Calculated properties

r²SCAN on HSE06 geometries run on HfZrO4 (Pc), Ti on Hf's site next to interstitial H, polar orthorhombic phase, Hf and Zr in alternate (001) planes, charge 0, spin 1/2, about C1 symmetry, nucleus: Ti with 7 O at 2.08 to 2.36 Å and 1 H at 2.30 Å, part of the defect and with the most spin (remark: transition-metal guests' couplings missed their lab check; the orbital term is left out, and may be large; in a test radical the isotropic part was over 25% off the all-electron value) finished: axial ⁴⁷Ti hyperfine coupling b (A∥ = a + 2b) = 16.4 MHz
r²SCAN on HSE06 geometries run on wurtzite AlN (P63mc), Ti on Al's site, charge 0, spin 1/2, about Cs symmetry, nucleus: Ti with 4 N at 1.96 to 2.06 Å, part of the defect and with the most spin (remark: transition-metal guests' couplings missed their lab check; the orbital term is left out, and may be large; in a test radical the isotropic part was over 25% off the all-electron value) finished: axial ⁴⁷Ti hyperfine coupling b (A∥ = a + 2b) = 14.6 MHz
PBEsol on HSE06 geometries run on 4H-SiC (P63mc), Ti–P defect pair (Ti_Si–P_Si), 4H polytype, charge 0, spin 1/2, on the quasi-cubic site of Si and the quasi-cubic site of Si, about C1 symmetry, nucleus: Ti with 4 C at 2.02 to 2.11 Å, part of the defect and with the most spin (remark: transition-metal guests' couplings missed their lab check; the orbital term is left out, and may be large) finished: axial ⁴⁷Ti hyperfine coupling b (A∥ = a + 2b) = 7.01 MHz
PBEsol on HSE06 geometries run on rock salt MgO, vacancy–Ti defect pair (V_O–Ti_Mg), charge 0, spin 1, about C4v symmetry, nucleus: Ti with 5 O at 2.14 to 2.27 Å, part of the defect and with the most spin (remark: transition-metal guests' couplings missed their lab check; the orbital term is left out, and may be large) finished: axial ⁴⁷Ti hyperfine coupling b (A∥ = a + 2b) = -6.55 MHz
hybrid DFT (HSE06) run on zinc blende BN, substitutional Ti impurity at the B site, charge 0, spin 1/2, about D2d symmetry, nucleus: Ti with 4 N at 1.85 Å, part of the defect and with the most spin (remark: transition-metal guests' couplings missed their lab check; the orbital term is left out, and may be large) finished: axial ⁴⁷Ti hyperfine coupling b (A∥ = a + 2b) = 15.8 MHz
PBEsol on HSE06 geometries run on rutile (TiO2), substitutional Ta impurity at the Ti site, charge 0, spin 1/2, about C2v symmetry, nucleus: Ti with 6 O at 1.93 to 2.00 Å, 3.56 Å from the atom with the most spin, mean of 2 alike (remark: hardly checked against measurements for such a metal; the defect's images may have set the spin's place; the orbital term is left out, and may be large) finished: axial ⁴⁷Ti hyperfine coupling b (A∥ = a + 2b) = -0.36 MHz
hybrid DFT (HSE06) run on monoclinic HfO2 (P21/c), Ti–Sn defect pair (Ti_Hf–Sn_Hf), charge +1, spin 1/2, about C1 symmetry, nucleus: Ti with 7 O at 1.89 to 2.24 Å, part of the defect, 2.06 Å from the atom with the most spin (remark: transition-metal guests' couplings missed their lab check; the orbital term is left out, and may be large) finished: axial ⁴⁷Ti hyperfine coupling b (A∥ = a + 2b) = -0.27 MHz